Formula, Space group, Theory, Result
Rb₅Sc₃Sb₂Se₁₀, "C2/m, no. 12", r2SCAN+rVV10, density 4.66 g/cm³; energy above competing phases 21 meV/atom; cohesive energy 3.90 eV/atom
La3O2S2, R-3m, DFT (PBE), volume 22 Å³/atom
RbLu2ScO5, C2/m, r2SCAN+rVV10, calculated band gap 3.6 eV
Ba₂CuO₂Cl₂, "P2₁/m, no. 11", r2SCAN+rVV10, magnetic moment 0.0 μB/atom